DFT results

Within HSE06 ΔSCF on r2SCAN+rVV10 geometries, an N atom (in C12H30N4W; bonded to C and W) of reacted W(NtBu)2(NMe2)2 (turned into C12H31N4OW (with OH from the slab, on Hf and O)) on hydroxylated monoclinic HfO2(-111), with 2.3 terminal OH and 2.3 bridging OH per nm² (coverage 0.57 per nm²) (remark: not checked against measurements; other products may be lower) is found to have a core-level N 1s binding-energy shift (relative to N bonded to C and W in gaseous W(NtBu)2(NMe2)2) of 0.46 eV.
An N atom (bonded to H and 2 C, and to Si of the surface) of intact adsorbed HNMe2 on amorphous SiO2 with a surface fluorine density of 4.1 nm⁻² (surface coverage 0.69 nm⁻²) was studied in HSE06 ΔSCF on r2SCAN+rVV10 geometries (remark: not checked against measurements; one small patch, and a learned potential made the glass; the surface is metastable, as it has a lower form), where its N 1s binding energy shift referenced to N bonded to H and 2 C in gaseous HNMe2 equals 2.15 eV.